DFT results

Crystal	System	Functional	Remark	Result
amorphous In-Ga-Zn oxide (In:Ga:Zn = 4:2:3)	O atom (bonded to 1 Ga and 2 Zn; 3.10 Å from the defect) at an O vacancy holding one H (charge -1; as H on metal; the missing O was bonded to 2 In and 2 Zn; nearest metals Zn at 1.8 Å, Zn at 1.9 Å, In at 2.1 Å, In at 2.5 Å and Zn at 3.6 Å)	DFT (r2SCAN)	such values missed their lab check; a learned potential made the glass; it may ionize in a larger cell; metals trap two of the electrons, and in HSE06 such forms are almost never as stable as charge +1	¹⁷O QCC (C_Q) 4.44 MHz; EFG asymmetry parameter η 0.35
a-InGaZnO (In:Ga:Zn = 3:1:2)	O atom (bonded to 1 In, 1 Ga and 1 Zn at 1.89 to 2.10 Å) (the higher in coupling of 2 such), defect-free, quenched sample 5	DFT (r2SCAN)	such values missed their lab check; a learned potential made the glass	¹⁷O QCC (C_Q) 4.76 MHz; EFG asymmetry parameter η 0.66
a-InGaZnO (In:Ga:Zn = 1:4:1)	O atom (bonded to 1 Ga and 2 Zn at 1.83 to 1.94 Å), defect-free, quenched sample 1	DFT (r2SCAN)	such values missed their lab check; a learned potential made the glass	¹⁷O QCC (C_Q) 5.53 MHz; EFG asymmetry parameter η 0.48
amorphous oxide of In and Zn in the atomic ratio 5:1	O atom (bonded to 4 In; to 3 In without the defect; 3.77 Å from the defect) at interstitial H (charge -1; as a hydroxyl; nearest metals In at 2.5 Å, In at 2.6 Å, In at 2.6 Å, In at 2.7 Å and In at 3.0 Å)	LAK on r²SCAN geometries	such values missed their lab check; a learned potential made the glass; it may ionize in a larger cell; metals trap two of the electrons, and in HSE06 such forms are almost never as stable as charge +1; includes a lasting rearrangement of the glass	¹⁷O QCC (C_Q) 1.16 MHz
reduced-density amorphous InGaZnO4 (ρ = 5.24 g cm⁻³)	O atom (bonded to 1 In and 2 Ga; 2.88 Å from the defect) at interstitial H (charge -1; as a hydroxyl; nearest metals Ga at 2.4 Å, Zn at 2.8 Å, In at 2.9 Å, Ga at 3.0 Å and Ga at 3.2 Å)	HSE06 on r²SCAN geometries	such values missed their lab check; a learned potential made the glass; it may ionize in a larger cell; metals trap two of the electrons, and in HSE06 such forms are almost never as stable as charge +1; includes a lasting rearrangement of the glass	¹⁷O QCC (C_Q) 4.52 MHz
a-InGaZnO (In:Ga:Zn = 1:2:1)	O atom (bonded to 2 Ga and 1 Zn; 2.71 Å from the defect) at an O vacancy (charge 0; the missing O was bonded to 3 Ga; nearest metals Ga at 1.6 Å, Ga at 1.6 Å, Ga at 2.4 Å, Ga at 3.2 Å and Zn at 3.4 Å)	DFT (r2SCAN)	such values missed their lab check; a learned potential made the glass	¹⁷O QCC (C_Q) 5.55 MHz; EFG asymmetry parameter η 0.60
a-InGaZnO (In:Ga:Zn = 2:1:3)	O atom (bonded to 2 In, 1 Ga and 1 Zn; 3.47 Å from the defect) at an O vacancy holding two H (charge +2; as one H on metal and a hydroxyl; the missing O was bonded to 1 In and 3 Zn; nearest metals Zn at 1.7 Å, Zn at 2.2 Å, Zn at 2.2 Å, In at 2.5 Å and Zn at 3.0 Å)	HSE06 on r²SCAN geometries	such values missed their lab check; a learned potential made the glass	¹⁷O QCC (C_Q) -2.83 MHz
a-InGaZnO (In:Ga:Zn = 5:1:6)	O atom (bonded to 3 In; 3.48 Å from the defect) at interstitial H (charge +1; as a hydroxyl; nearest metals Zn at 2.4 Å, Zn at 2.4 Å, In at 2.5 Å, Zn at 2.8 Å and In at 2.9 Å)	LAK on r²SCAN geometries	such values missed their lab check; a learned potential made the glass	¹⁷O QCC (C_Q) 3.00 MHz
a-InGaZnO (In:Ga:Zn = 5:1:3)	O atom (bonded to 1 In, 1 Ga and 1 Zn; 3.04 Å from the defect) at an O vacancy holding one H (charge +1; as H on metal; the missing O was bonded to 2 In, 1 Ga and 1 Zn; nearest metals Ga at 2.0 Å, In at 2.3 Å, In at 2.5 Å, Zn at 2.5 Å and In at 3.4 Å)	HSE06 on r²SCAN geometries	such values missed their lab check; a learned potential made the glass; the sign means little, as η is near 1	¹⁷O QCC (C_Q) 5.90 MHz
amorphous In-Ga oxide (In:Ga = 1:1)	O atom (bonded to 1 In and 2 Ga; 3.18 Å from the defect) at an O vacancy holding one H (charge -1; as H on metal; the missing O was bonded to 1 In and 2 Ga; nearest metals Ga at 1.9 Å, Ga at 2.1 Å, In at 2.2 Å, In at 3.5 Å and Ga at 3.7 Å)	HSE06 on r²SCAN geometries	such values missed their lab check; a learned potential made the glass; metals trap two of the electrons, and in HSE06 such forms are almost never as stable as charge +1	¹⁷O QCC (C_Q) 4.76 MHz
amorphous In-Ga-Zn oxide (In:Ga:Zn = 1:3:2)	O atom (bonded to 3 Ga at 1.88 to 1.96 Å), defect-free, quenched sample 4	LAK on r²SCAN geometries	such values missed their lab check; a learned potential made the glass	¹⁷O QCC (C_Q) 4.36 MHz
amorphous In-Ga-Zn oxide (In:Ga:Zn = 1:3:6)	O atom (bonded to 2 Ga and 2 Zn at 1.85 to 2.43 Å), defect-free, quenched sample 4	LAK on r²SCAN geometries	such values missed their lab check; a learned potential made the glass	¹⁷O QCC (C_Q) 3.44 MHz
a-InGaZnO (In:Ga:Zn = 2:3:1)	O atom (bonded to 1 In and 2 Ga; 2.84 Å from the defect) at an O vacancy holding two H (charge +2; as one H on metal and a hydroxyl; the missing O was bonded to 2 In, 1 Ga and 1 Zn; nearest metals Ga at 1.8 Å, In at 2.2 Å, Zn at 2.5 Å, In at 2.5 Å and In at 3.6 Å)	HSE06 on r²SCAN geometries	such values missed their lab check; a learned potential made the glass	¹⁷O QCC (C_Q) 5.84 MHz
amorphous oxide of In and Ga in the atomic ratio 2:1	O atom (bonded to 3 In; 3.02 Å from the defect) at interstitial H (charge -1; as H on metal; nearest metals In at 1.9 Å, Ga at 2.4 Å, In at 2.6 Å, Ga at 2.9 Å and In at 3.0 Å)	DFT (r2SCAN)	such values missed their lab check; a learned potential made the glass; usually not the lowest form at this charge	¹⁷O QCC (C_Q) -2.36 MHz; EFG asymmetry parameter η 0.56
a-InGaZnO (In:Ga:Zn = 2:1:1)	O atom (bonded to 4 In; 3.66 Å from the defect) at interstitial H (charge +1; as a hydroxyl; nearest metals Ga at 2.5 Å, Zn at 2.6 Å, In at 2.7 Å, Zn at 2.8 Å and In at 3.0 Å)	LAK on r²SCAN geometries	such values missed their lab check; a learned potential made the glass; includes a lasting rearrangement of the glass	¹⁷O QCC (C_Q) 2.98 MHz
Ga2O3 (amorphous)	O atom (bonded to 3 Ga; 2.85 Å from the defect) at an O vacancy (charge 0; the missing O was bonded to 3 Ga; nearest metals Ga at 1.5 Å, Ga at 1.6 Å, Ga at 2.5 Å, Ga at 3.3 Å and Ga at 3.3 Å)	HSE06 on r²SCAN geometries	such values missed their lab check; a learned potential made the glass	¹⁷O QCC (C_Q) 5.14 MHz